Calculated properties

At the HSE06-D3(BJ)//r2SCAN+rVV10 level, the reaction O-AlMe2* + iPrOH → O-AlMe(OiPr)* + CH4 (co-reactant's ligand exchange; following O-H* + AlMe3 → O-AlMe2* + CH4; the grafted Al is bonded to one O and one OH of the surface) on (101) surface of α-cristobalite SiO2 with 4.9 Q³ silanols per nm² (calculated in a cell of 1.63 square nanometers) shows an energy of the slab's lowest unoccupied state relative to the vacuum level after reaction and removal of any gas-phase product of -1.04 eV.